Calculated properties

HfSn2O6 (Pbcn) / DFT (r2SCAN) / energy of formation -2.49 eV per atom
KCuTe (P63/mmc, No. 194), neutral vacancy on the Cu sublattice (VCu) / r²SCAN+rVV10 / change of the net moment by a vacancy 0.00 μB
InGeTe3(10-12) (P-31m, No. 162) / DFT (r2SCAN) / surface energy 0.15 J/m²
TiSi2O6 (C2, No. 5) / hybrid DFT (HSE06) / calculated band gap 6.24 eV
LiSc4Se5 (I4/m) / DFT (r2SCAN) / adsorption energy of H by r2SCAN -0.035 eV / adsorption energy of CO by r2SCAN -0.81 eV / adsorption energy of H less that of CO by r2SCAN 0.77 eV
Ti16Ni8P12O (Amm2), no spin / DFT (r2SCAN) / density 5.62 g/cm³ / cohesive energy 5.36 eV/atom / states at Fermi level 0.481 per eV per atom
BaY2NiO5 (Immm), (013) surface / band alignment (HSE06, as a correction to r²SCAN+U+rVV10) (remark: from the mean of two faces 0.6 eV apart; about 1.0 eV less on a face of like energy) / barrier for electrons from InP by HSE06 at the most stable face 2.67 eV
Mg2CdS3 (Cmc21, No. 36) / DD-RSH-CAM with spin-orbit coupling / calculated excess of the least direct gap over the band gap by DD-RSH-CAM 0.00 eV
HfTiZnN(10-10) (P63mc, No. 186) / DFT (r2SCAN) / surface energy 1.64 J/m²
Gd3Pd5 (Cmcm, No. 63) / DFT (PBEsol) / volume 19.4 Å³ per atom
Ca7NbSi2N9(111) (P21/m, No. 11) / DFT (r2SCAN) / surface energy 1.11 J/m²
BaAg3Te3 (Immm, No. 71) / r²SCAN+rVV10 / calculated band gap 0.00 eV
Gd2Ni3 (Cmce, No. 64) / a learned potential, on slabs that it relaxed and DFT didn't / mean surface energy of the equilibrium shape, from slabs that a learned potential relaxed and DFT didn't 1.59 J/m² / share of the equilibrium shape on its main form of face, from slabs that a learned potential relaxed and DFT didn't 28 % / flatness of the equilibrium shape, from slabs that a learned potential relaxed and DFT didn't 1.086 / elongation of the equilibrium shape, from slabs that a learned potential relaxed and DFT didn't 1.07 / sphericity of the equilibrium shape, from slabs that a learned potential relaxed and DFT didn't 0.98
Be7Sn9As16 (I-4, No. 82) / r²SCANh / net moment 0.00 μB per atom
MgV4O8 (P-1, No. 2) / r²SCAN+U / energy of a vacancy of O in a face 4.69 eV
Hf3In4 (P4/mbm) / DFT (r2SCAN) (remark: with most of the surface rearranged) / elongation of the equilibrium shape 1 / flatness of the equilibrium shape 1.06 / mean surface energy of the equilibrium shape 1.16 J/m² / formation energy of a 5 nm particle 0.086 eV per atom / sphericity of the equilibrium shape 0.96
Sr3MnTi2O9 (P4/mmm, No. 123) / hybrid DFT (HSE06) / calculated band gap 1.71 eV
Sc2CuSi (P21/m, No. 11) / r²SCAN+rVV10 / net moment 0.20 μB per atom
BePbP2(112) (I-42d, No. 122) / band alignment in G0W0 (on r²SCAN's bands) (remark: from the mean of two faces 0.9 eV apart; about 0.4 eV more on a face of like energy; a learned potential puts a cut that couldn't be used 0.07 J/m² lower) / ionisation energy by G0W0 5.32 eV / electron affinity by G0W0 at the most stable face 4.52 eV
Pd7Ga3 (C2/m) / DFT (r2SCAN) / shear modulus 54 GPa / Young's modulus 147 GPa
BaPb2Cl6 (P-31m, No. 162) / r²SCAN+rVV10 / volume 34.0 Å³ per atom
Ti5TaC6 (C2/m), neutral C vacancy, C-rich / DFT (r2SCAN) / defect formation energy 0.69 eV
BaGa2GeS6 (P1, No. 1) / DFT (r2SCAN) / energy of formation -1.11 eV per atom
MgZn11Mo12O48 (C2, No. 5) / r²SCANh / net moment 0.00 μB per atom
IrB (P-6m2, No. 187) / DFT (r2SCAN) / volume 10.8 Å³ per atom
Ag2HgSnTe2S2 (C2) / r²SCAN+rVV10 / energy of formation -0.21 eV per atom
Mg26CdSe27 (Fm-3m) / B3LYP / calculated band gap 2.89 eV
HfTaSe (P4/nmm) / rVV10 / density 11.66 g/cm³ / energy above competing phases 7 meV/atom / states at Fermi level 0.74 per eV per atom
Ba3As2 (Pnma) / r²SCAN+rVV10 / density 5.04 g/cm³ / cohesive energy 3.90 eV/atom [experiment: Ba3As2 (phase not stated): density = 4.1 g/cm³ (288 K)]
Be2SnSiAs4 (I-4, No. 82) / r²SCAN+rVV10 / elongation of the equilibrium shape 1.05 / flatness of the equilibrium shape 1 / share of the equilibrium shape on its main form of face 36 % / mean surface energy of the equilibrium shape 1.085 J/m² / formation energy of a 5 nm particle -0.089 eV per atom / sphericity of the equilibrium shape 0.96
Zr3Ti2Ga3 (P63/mcm), (21-30) surface / DFT (r2SCAN) / surface energy 2.02 J/m²
zinc-blende AlAs / r²SCANh / energy of formation -0.66 eV per atom [experiment: formation enthalpy = -27.8 kcal/mol (298 K)]